Q: What does r²SCAN give for K2HfB6O12 [R-3]?
A: The formation energy from the elements is -2.76 eV atom⁻¹.

Task: estimate the r2SCAN+rVV10 result for BaSi5 [Imma].
Answer: formation energy from the elements -0.12 eV atom⁻¹

Task: estimate the r2SCAN+rVV10 result for Cu1 Lu1 Te2 [P21/m].
Answer: formation energy from the elements -0.95 eV atom⁻¹

Q: What does rev-vdW-DF2 give for Ti2O3(CNO)2 [P-1]?
A: The formation energy from the elements is -1.24 eV atom⁻¹.

Task: estimate the r2SCAN+rVV10 result for Cl1 Cs1 O6 Sb4 [P6/mmm].
Answer: formation energy from the elements -1.52 eV atom⁻¹

Q: What does r²SCAN give for NaYbNiH4 [I4mm]?
A: The formation energy from the elements is -0.36 eV atom⁻¹.

Task: estimate the r²SCAN result for Co2 Sc1 Zn3 [Cmmm].
Answer: formation energy from the elements -0.14 eV atom⁻¹

Q: What does r²SCAN give for Ba3Al2F12 [Pnnm]?
A: The formation energy from the elements is -4.11 eV atom⁻¹.

Q: What does r²SCAN give for Cs2Pb2S3 [I213]?
A: The formation energy from the elements is -0.95 eV atom⁻¹.

Task: estimate the r²SCAN result for Au1 Li2 S4 V1 [P-42m].
Answer: formation energy from the elements -0.96 eV atom⁻¹

Q: What does r²SCAN give for RbGaO2 [Pbca]?
A: The formation energy from the elements is -2.01 eV atom⁻¹.

Task: estimate the r²SCAN result for B1 Ir3 Mg1 [Pm-3m].
Answer: formation energy from the elements -0.30 eV atom⁻¹

Q: What does r²SCAN give for Na2 Nb3 O9 Rb1 [P3c1]?
A: The formation energy from the elements is -2.71 eV atom⁻¹.

Q: What does PBEsol give for Cu1 In2 [P4/mmm]?
A: The formation energy from the elements is 0.02 eV atom⁻¹.

Experimentally, SbF3 (orthorhombic, Ama2) has a formation enthalpy of -915.5 kJ/mol, or -2.372 eV/atom (298 K).
Task: estimate the r²SCAN result for antimony trifluoride (SbF3) [Aea2].
Answer: formation energy from the elements -2.48 eV atom⁻¹

Q: What does r2SCAN+rVV10 give for NaLaOsH6 [P3m1]?
A: The formation energy from the elements is -0.49 eV atom⁻¹.

Task: estimate the r²SCAN result for B1 Hf6 Sn2 [P-62m].
Answer: formation energy from the elements -0.46 eV atom⁻¹

Q: What does r²SCAN give for B2 F2 O5 Sc2 [Cmmm]?
A: The formation energy from the elements is -3.36 eV atom⁻¹.

As measured, NaOH (Cmcm) has a formation enthalpy of -425 kJ/mol (rhombic, 298 K).
Q: What does r²SCAN give for alpha-NaOH [Cmcm]?
A: The formation energy from the elements is -1.42 eV atom⁻¹.

Task: estimate the r2SCAN+rVV10 result for Ir2 K1 Te2 [I4/mmm] (no spin).
Answer: formation energy from the elements -0.21 eV atom⁻¹

Q: What does r²SCAN give for ZnGa2TiN4 [Pc]?
A: The formation energy from the elements is -0.83 eV atom⁻¹.

Task: estimate the r²SCAN result for Ba1 Bi2 K4 [R-3m].
Answer: formation energy from the elements -0.64 eV atom⁻¹

Q: What does PBEsol give for Be1 Na1 O4 Ta1 [Pnma]?
A: The formation energy from the elements is -2.56 eV atom⁻¹.

Q: What does r²SCAN give for SrPdAs [P63/mmc]?
A: The formation energy from the elements is -1.07 eV atom⁻¹.